First-principles data

Task: estimate the r2SCAN result for a neutral Cu monovacancy in LaCu2Si2 (space group I4/mmm) (Cu-rich).
Answer: unrelaxed formation energy 1.41 eV and change of net moment 0.0 μB